First-principles data

formula	case	method	remark	result
InGaZnO$_4$ (amorphous, low density, 5.53 g/cm³)	O atom (bonded to 2 In and 2 Zn; 3.37 Å from the defect) at an O vacancy (charge +2; the missing O was bonded to 3 In and 1 Ga; nearest metals In at 1.7 Å, Ga at 2.5 Å, In at 2.5 Å, In at 2.6 Å and Zn at 3.0 Å)	r²SCAN	not checked against measurements; a learned potential made the glass; includes a lasting rearrangement of the glass; without the cell's charged background, about 0.2 eV higher per unit of positive charge; with the core hole its sign may differ	initial-state O 1s binding-energy shift (relative to its element's mean in the defect-free film) -0.12 eV; initial-state O 1s binding-energy shift (relative to the same atom without the defect) 0.23 eV
amorphous SiO$_2$ with 4.1×10¹⁴ OH/cm²	MoF6 adsorbed on a full inhibitor layer of acetylacetone (enol) (bound by Hacac → C5H7O2* + H*; 0.7 per nm²), supercell area 1.45 nm², p$_{gas}$ = 10 Pa	transition-state theory on optB88-vdW//r2SCAN+rVV10	not checked against measurements; one patch of a glass that a learned potential made; the slab has a lower form; with estimated vibrations	log10 of the equilibrium fractional coverage by the intact molecule, ignoring reactions (400 °C) -5.9
the reaction CH2OH* → HCHO* + H* on Mo(321)	-	r2SCAN+rVV10//rev-vdW-DF2	not checked against measurements	reaction energy (each species adsorbed separately) -1.37 eV
diffusion of the Si vacancy in bulk CoSi2	-	PBEsol	the same calculation in r2SCAN missed its lab check	migration barrier 1.73 eV